First-principles data

Task: estimate the HSE result for AlB4NAs4 [R3m] (pressurized to 5 GPa).
Answer: computed VBM–CBM gap 0.0 eV

Q: What does DD-r²SCANH give for NaLaZr2O6 [R3]?
A: The computed VBM–CBM gap is 6.3 eV.

Task: estimate the r²SCAN result for CeBiO2Te [P2_1/m].
Answer: computed VBM–CBM gap 0.0 eV

Task: estimate the GGA-PBEsol result for CuAlSSe [Cc] (P1 site ordering, fraction of unlike pairs = 67%) (remark: doubtful: it relaxed to a cell whose proportions differ from the given one's by over 8%).
Answer: computed VBM–CBM gap 1.3 eV

Q: What does HSE give for a sheet of B2NSb?
A: The computed VBM–CBM gap is 0.9 eV.

Task: estimate the HSE result for Ba4Ta2O9 [P6_3/m] (+2.4% uniaxial deformation along [1-100], cell otherwise fixed).
Answer: computed VBM–CBM gap 5.6 eV

Task: estimate the HSE result for V2CoIrSi2 [P-4m2].
Answer: computed VBM–CBM gap 1.2 eV

Task: estimate the GW (G₀W₀@r²SCAN) result for Cu4Zr2Te5S [Cm] (+3% biaxial strain in the (001) plane).
Answer: computed VBM–CBM gap 0.7 eV

Task: estimate the optB88-vdW result for CuGe4Se3Te2 [I4mm].
Answer: computed VBM–CBM gap 0.0 eV

Task: estimate the vdW-DF-cx+SOC result for cubic PuAl3 (under biaxial strain of +4.5% in the (001) plane).
Answer: computed VBM–CBM gap 0.0 eV

Task: estimate the HSEsol result for V2Pt2S6TeSe [Cm].
Answer: computed VBM–CBM gap 0.0 eV

Task: estimate the DD-PBE0 result for Cs2TlAlCl6 [Fm-3m] (under biaxial strain of +0.75% in the (111) plane).
Answer: computed VBM–CBM gap 6.0 eV

Q: What does GGA-PBEsol give for Pd8Ga2Bi [C2/m]?
A: The computed VBM–CBM gap is 0.0 eV.

Task: estimate the HSE result for MnRu2Ga [R-3m] (+0.75% biaxial strain in the (10-10) plane).
Answer: computed VBM–CBM gap 0.0 eV

Task: estimate the rev-vdW-DF2 result for Ge3Si3C4 [R3m] (at 2 GPa).
Answer: computed VBM–CBM gap 0.0 eV

Q: What does TPSS give for LaCuNb2O7Cl [P4/mmm]?
A: The computed VBM–CBM gap is 0.0 eV.